{"formula": "NZr", "sg": "P6_3/mmc", "xc": "optB88-vdW", "density of states within about 0.4 eV of the Fermi level [states/eV per atom]": 0.275}
{"formula": "CsCl-type AlIr", "case": "Ge atom occupying an Al lattice site, x_Ge = 3.12%", "xc": "DFT-r2SCAN", "remark": "doubtful", "density of states within about 0.4 eV of the Fermi level [states/eV per atom]": 0.269}
{"formula": "Al4NiZn", "sg": "I422", "case": "Ga atom occupying a Zn lattice site, 1 out of 4", "xc": "optB88-vdW", "density of states within about 0.4 eV of the Fermi level [states/eV per atom]": 0.356}
{"formula": "InGaNAs", "sg": "R3m", "case": "neutral As-on-In antisite, 28-atom cell", "xc": "DFT-r2SCAN", "density of states within about 0.4 eV of the Fermi level [states/eV per atom]": 0.057}
{"formula": "MoNbO8VW", "sg": "Pmmm", "xc": "PW91", "remark": "doubtful", "density of states within about 0.4 eV of the Fermi level [states/eV per atom]": 0.570}
{"formula": "Zr2Ti3N5", "sg": "I4/mmm", "case": "C substituting for N (next to 1 Ti and 5 Zr), 10% C", "xc": "DFT-PBEsol", "density of states within about 0.4 eV of the Fermi level [states/eV per atom]": 0.386}
{"formula": "diamond-cubic Ge", "sg": "Fd-3m", "case": "P substituting for Ge, 1 in 32", "xc": "GFN1-xTB (tight binding)", "density of states within about 0.4 eV of the Fermi level [states/eV per atom]": 0.205}
{"formula": "Nb2CSn MAX phase", "sg": "P63/mmc", "case": "O substituting for C, 25% O", "xc": "DFT-r2SCAN", "density of states within about 0.4 eV of the Fermi level [states/eV per atom]": 0.476}
{"formula": "Al3CuPtTi", "sg": "Amm2", "xc": "DFT-PBEsol", "density of states within about 0.4 eV of the Fermi level [states/eV per atom]": 0.488}
{"formula": "S3Se3Sn4Te2", "sg": "Pm", "xc": "DFT-PBE", "density of states within about 0.4 eV of the Fermi level [states/eV per atom]": 0.175}
{"formula": "ZrMoN2", "sg": "P-6", "case": "Pb substituting for Zr (3-fold site), 16.7% Pb", "xc": "DFT-PBEsol", "density of states within about 0.4 eV of the Fermi level [states/eV per atom]": 0.364}
{"formula": "N2NbTa", "sg": "P-6m2", "case": "Hf atom occupying a Ta lattice site, 1 out of 9", "xc": "DFT-r2SCAN", "density of states within about 0.4 eV of the Fermi level [states/eV per atom]": 0.208}